DFT results

MgHfCu4 in F-43m by DFT-LDA → electronic density of states near the Fermi level (within about 0.2 eV) 0.344 states/eV per atom